DFT results

crystal, system, functional, remark, log₁₀ of the forward rate constant kf (s⁻¹) at 200 °C, log₁₀ of the forward rate constant kf (s⁻¹) at 300 °C, log₁₀ of the forward rate constant kf (s⁻¹) at 400 °C, "log10 of the reverse rate constant in s⁻¹ at 300 °C, per site at unit coverages"
reaction Ru(cyclo[C(C(CH3)2)CHCHC(CH3)CHCH])(chd)* → Ru(chd)* + cyclo[C(C(CH3)2)CHCHC(CH3)CHCH]* on Ru(10-11), "chd: 1,3-cyclohexadiene", harmonic transition-state theory on optB88-vdW//rev-vdW-DF2, "the same calculation in rev-vdW-DF2 missed its lab check on barriers; close to its periodic image, so may depend on the cell's size", 7.7, 8.8, 9.5, -0.6
Mo(OH)Cl3* → MoOCl3* + H* on Mo(110), -, harmonic transition-state theory on RPBE//rev-vdW-DF2, -, 3.4, 5.1, 6.3, -1.0
CH2C(O)CHC(CH2)O* → CH2C(O)CHC(CH)O* + H* on Rh(111), -, harmonic transition-state theory on r2SCAN+rVV10//rev-vdW-DF2, the same calculation in rev-vdW-DF2 missed its lab check on barriers; the slab's lower magnetic state isn't used, 2.0, 4.1, 5.5, 7.5